{"formula": "TiTa3W2N6", "sg": "P3m1, No. 156", "case": "point defect P_N (site 4 of 6), doped with 16.7% phosphorus", "xc": "PBEsol", "density of states within about 0.4 eV of the Fermi level [states/eV per atom]": 0.388, "spin polarisation near the Fermi level [%]": -1.71, "net spin moment of the cell [μB]": 0.130, "largest spin moment on one atom [μB]": 0.060}
{"formula": "Ca2Pt7CuP3", "sg": "I-4m2, No. 119", "case": "point defect V_P⁰ (5-fold site), 26-atom supercell", "xc": "r2SCAN", "remark": "doubtful: the cell's symmetry or starting geometry may have kept it from a lower structure", "density of states within about 0.4 eV of the Fermi level [states/eV per atom]": 0.495}
{"formula": "SrPdGe3", "sg": "I4mm, No. 107", "case": "point defect Xe_i⁰, 25-atom supercell", "xc": "LDA", "density of states within about 0.4 eV of the Fermi level [states/eV per atom]": 0.318}
{"formula": "BaSbAs2", "sg": "C2/m, No. 12", "xc": "HSE06", "density of states within about 0.4 eV of the Fermi level [states/eV per atom]": 0.045}
{"formula": "Sc18Ni6PtAu11", "sg": "P31m, No. 157", "xc": "r2SCAN", "density of states within about 0.4 eV of the Fermi level [states/eV per atom]": 0.675}
{"formula": "SnGe7", "sg": "C2/m", "case": "In substituting for Sn, 1 in 4", "xc": "PBEsol", "density of states within about 0.4 eV of the Fermi level [states/eV per atom]": 0.138}
{"formula": "MnPtTe4", "sg": "P2/m, No. 10", "xc": "BEEF-vdW", "density of states within about 0.4 eV of the Fermi level [states/eV per atom]": 0.537, "spin polarisation near the Fermi level [%]": -30.73, "largest spin moment on one atom [μB]": 2.648}
{"formula": "Cu9Al2Ge", "sg": "P4/mmm, No. 123", "xc": "r2SCAN", "density of states within about 0.4 eV of the Fermi level [states/eV per atom]": 0.283}
{"formula": "TaWMo4P6", "sg": "P1, No. 1", "xc": "r2SCAN", "density of states within about 0.4 eV of the Fermi level [states/eV per atom]": 0.428}
{"formula": "Ta6Te3S", "sg": "Amm2", "xc": "rev-vdW-DF2", "density of states within about 0.4 eV of the Fermi level [states/eV per atom]": 0.588, "energy of mixing from Ta3Te2 and Ta3S2 in the I4/mmm structure [meV/atom]": 7.983}
{"formula": "Rh2AgSe4", "sg": "I4_1/amd, No. 141", "xc": "HSE06", "density of states within about 0.4 eV of the Fermi level [states/eV per atom]": 0.403}
{"formula": "α-SnO", "sg": "P4/nmm", "case": "Pt substituting for Sn, 1 in 16", "xc": "rVV10", "density of states within about 0.4 eV of the Fermi level [states/eV per atom]": 0.024}
{"formula": "W3MoSe4Te4", "sg": "Pm, No. 6", "xc": "LDA", "density of states within about 0.4 eV of the Fermi level [states/eV per atom]": 0.306}
{"formula": "ZrPdAg", "sg": "P4/nmm, No. 129", "case": "vanadium incorporated on the zirconium sublattice, 1-in-8 replacement", "xc": "LDA", "density of states within about 0.4 eV of the Fermi level [states/eV per atom]": 0.605}
{"formula": "La2Ir4ZnGe3", "sg": "P-4m2", "case": "neutral N interstitial, 30-atom cell", "xc": "LDA", "density of states within about 0.4 eV of the Fermi level [states/eV per atom]": 0.505}
{"formula": "Ba2Ir3O8", "sg": "C2/m, No. 12", "case": "point defect V_Ba⁰, 26-atom supercell", "xc": "EV93", "remark": "doubtful: the average over energy may be far from the value at the Fermi level itself, and can even change the other way", "density of states within about 0.4 eV of the Fermi level [states/eV per atom]": 0.487}
{"formula": "HfZrInAl", "sg": "P4mm, No. 99", "case": "point defect In_Al⁰, 32-atom supercell", "xc": "HISS", "density of states within about 0.4 eV of the Fermi level [states/eV per atom]": 0.497}
{"formula": "Zr4RuN2", "sg": "Cmcm, No. 63", "xc": "HSE06", "density of states within about 0.4 eV of the Fermi level [states/eV per atom]": 0.355}
{"formula": "Ta3Mo5", "sg": "Im-3m", "case": "neutral Ta-on-Mo antisite (next to 8 Mo), 32-atom cell", "xc": "PBEsol", "density of states within about 0.4 eV of the Fermi level [states/eV per atom]": 0.577}
{"formula": "Y5Te", "sg": "P4/mmm, No. 123", "xc": "PBEsol", "density of states within about 0.4 eV of the Fermi level [states/eV per atom]": 1.317}
{"formula": "TiMoSi2C4", "sg": "P3m1", "xc": "LDA", "density of states within about 0.4 eV of the Fermi level [states/eV per atom]": 0.362}
{"formula": "SrCuMnSe3", "sg": "Cmcm, No. 63", "xc": "HSE06", "density of states within about 0.4 eV of the Fermi level [states/eV per atom]": 0.313, "spin polarisation near the Fermi level [%]": 83.13, "largest spin moment on one atom [μB]": 4.405}
{"formula": "Mg3Ga", "sg": "Pmmn, No. 59", "xc": "HSE06", "remark": "doubtful", "density of states within about 0.4 eV of the Fermi level [states/eV per atom]": 0.347}
{"formula": "cupric oxide (CuO)", "sg": "P4_2/mmc, No. 131", "case": "point defect Ge_Cu, 1-in-16 replacement", "xc": "LDA+U+SOC", "density of states within about 0.4 eV of the Fermi level [states/eV per atom]": 0.514}
{"formula": "PtNi5Se8", "sg": "I-4m2, No. 119", "xc": "r2SCAN", "density of states within about 0.4 eV of the Fermi level [states/eV per atom]": 0.546}
{"formula": "Pt3In2", "sg": "P6_3/mmc, No. 194", "case": "point defect Lu_In (site 1 of 3), 1-in-16 replacement", "xc": "HSE06", "density of states within about 0.4 eV of the Fermi level [states/eV per atom]": 0.157}
{"formula": "Pt5SSe9", "sg": "P3m1, No. 156", "case": "point defect V_Se⁰ (site 1 of 9), 45-atom supercell", "xc": "rVV10", "density of states within about 0.4 eV of the Fermi level [states/eV per atom]": 0.304}
{"formula": "Sc10Sb3Te3", "sg": "P-62m, No. 189", "case": "point defect In_Sc (next to 3 Sb, 2 Sc and 3 Te), 1-in-20 replacement", "xc": "mBEEF", "density of states within about 0.4 eV of the Fermi level [states/eV per atom]": 0.739}
{"formula": "La4Pt3Ag", "sg": "Pmm2, No. 25", "case": "point defect Zn_Ag, 1-in-4 replacement", "xc": "BEEF-vdW", "density of states within about 0.4 eV of the Fermi level [states/eV per atom]": 0.843}
{"formula": "CaCoSi", "sg": "P4/nmm, No. 129", "case": "point defect Au_Co, 1-in-8 replacement", "xc": "mBEEF", "density of states within about 0.4 eV of the Fermi level [states/eV per atom]": 0.514}
{"formula": "Ni8AgCu3Sn4", "sg": "P4/mmm, No. 123", "case": "point defect Zn_Sn (next to 4 Ag, 2 Cu and 8 Ni), 1-in-8 replacement", "xc": "r2SCAN+SOC", "density of states within about 0.4 eV of the Fermi level [states/eV per atom]": 0.485}
{"formula": "Ba2Ag3In6", "sg": "P-62m, No. 189", "xc": "HSE06", "density of states within about 0.4 eV of the Fermi level [states/eV per atom]": 0.397}